Simulation summary

Q: What does DFT (r2SCAN) give for C4Br6 (C2/m, No. 12)?
A: The calculated direct band gap is 3.437 eV.

Q: What does r2SCAN+D3(BJ) give for Se3S2 (Cc, No. 9)?
A: The calculated direct band gap is 1.793 eV.

Task: estimate the hybrid DFT (HSE06) result for Pb2SnMgTe4 (R-3m, No. 166).
Answer: calculated direct band gap 0.941 eV

Task: estimate the optPBE-vdW result for TiGeO4 (I-4, No. 82) (with the lattice vectors of SiGeO4).
Answer: calculated direct band gap 4.415 eV

Q: What does r2SCANh give for InGaO3 (C2/c, No. 15)?
A: The calculated direct band gap is 3.092 eV.
When InGaO3 (β-Ga2O3 type, C2/m) is measured, the band gap is 3.3 eV (approximate).

Q: What does MVS give for CaAt2 (P-3m1)?
A: The calculated direct band gap is 4.799 eV.

Task: estimate the DD-r2SCANH result for Ca2ZnO3 (P-3m1, No. 164).
Answer: calculated direct band gap 5.947 eV

Q: What does DFT (r2SCAN) give for Mg2SnZn2Te5 (I-4m2, No. 119)?
A: The calculated direct band gap is 1.487 eV.

Task: estimate the BEEF-vdW result for InScGe2O7 (C2/m, No. 12).
Answer: calculated direct band gap 2.765 eV

Q: What does DFT-PBEsol give for SiN2 (Pa-3) (-2.4% uniaxial strain along [001])?
A: The calculated direct band gap is 5.576 eV.

Q: What does HSE06+D3 give for CSe2 (P42/mnm, No. 136)?
A: The calculated direct band gap is 3.234 eV.

Task: estimate the hybrid DFT (HSE06) result for Ba2YBiO2Te3 (Cm, No. 8).
Answer: calculated direct band gap 2.709 eV

Task: estimate the DFT (r2SCAN) result for ordered Cd0.25Hg0.75S (R3m, No. 160) (ε_[11-20] = +1.2%, uniaxial) (remark: doubtful: the gap is so narrow that the bands may be crossed or inverted).
Answer: calculated direct band gap 0.065 eV

Task: estimate the PBEsol0 result for KCd2Mg2As3 (R-3m, No. 166).
Answer: calculated direct band gap 1.077 eV

Q: What does optB88-vdW give for C4H11NO2S (Pmn21) (+3.38% shear strain between [100] and [001])?
A: The calculated direct band gap is 6.621 eV.

Task: estimate the DFT-PBEsol result for MgPb4S5 (R-3m, No. 166) (ε_[11-20] = -1.5%, uniaxial) (remark: doubtful: the gap is so narrow that the bands may be crossed or inverted).
Answer: calculated direct band gap 0.424 eV

Q: What does M06-SX give for Zn3STe2 (P3m1, No. 156)?
A: The calculated direct band gap is 1.315 eV.

Task: estimate the r2SCAN+D4 result for C5H10N2Te2 (C2/c, No. 15) (2 GPa) (remark: doubtful: the cell isn't fully relaxed).
Answer: calculated direct band gap 1.505 eV

Q: What does HSE06+D3 give for C6Al2Cl10N2S4 (P-1) (at 4.5 GPa)?
A: The calculated direct band gap is 1.636 eV.

Task: estimate the hybrid DFT (HSE06) result for Al6N5As (R3, No. 146) (ε_biax = -1% in the (0001) plane).
Answer: calculated direct band gap 3.367 eV, hole effective mass (harmonic mean over directions) 0.880 m₀, elastic strain energy 3.061 meV atom⁻¹ and mean biaxial stress (tension positive) -4.099 GPa

Q: What does DFT (r2SCAN) give for CaGa4O7 (C2/c, No. 15) (ε_[100] = +1.6%, uniaxial)?
A: The calculated direct band gap is 3.267 eV.

Q: What does HSE06+D3 give for C6H8O5 (P2/c, No. 13) (1 GPa)?
A: The calculated direct band gap is 4.295 eV.

Task: estimate the SG4 result for Pb4Sn3S6Se (Cm, No. 8) (ε_[010] = +2%, uniaxial) (remark: doubtful: the k-points may have missed a band edge, or a crossing of bands).
Answer: calculated direct band gap 0.366 eV

Q: What does M08-SO give for ilmenite-type CaSnO3 (sheared by +1.5% between the [1-100] and [11-20] axes)?
A: The calculated direct band gap is 7.656 eV and the median energy of optical transitions is 13.72 eV.

Q: What does LAK give for H4Hg2N2BrCl (Pmm2, No. 25)?
A: The calculated direct band gap is 2.851 eV.

Q: What does hybrid DFT (HSE06) give for cubic pyrochlore Ca2Ta2O7?
A: The calculated direct band gap is 3.768 eV and the hole effective mass (harmonic mean over directions) is 1.657 m₀.

Q: What does hybrid DFT (HSE06) give for Al4ZrTi2O12 (R-3, No. 148) (ε_[11-20] = -3%, uniaxial)?
A: The calculated direct band gap is 5.043 eV.

Task: estimate the HSE06+D3(BJ) result for BiSF (P63mc, No. 186) (with the lattice vectors of BiSeF).
Answer: calculated direct band gap 2.685 eV and hole effective mass (harmonic mean over directions) 0.744 m₀

Task: estimate the r2SCAN-L result for Li4OBr2 (I4/mmm, No. 139) (ε_biax = +1% in the (110) plane).
Answer: calculated direct band gap 5.253 eV

Q: What does DD-r2SCANH give for BaAl4O7 (C2/c, No. 15) (ε_[001] = +3.6%, uniaxial)?
A: The calculated direct band gap is 7.504 eV.

Task: estimate the HSE06+D3(BJ) result for HgTeSe2 (C2/m, No. 12).
Answer: calculated direct band gap 1.102 eV

Q: What does DFT (LDA) give for YRhH6 (R-3m, No. 166) (ε_[0001] = -3%, uniaxial)?
A: The calculated direct band gap is 1.789 eV.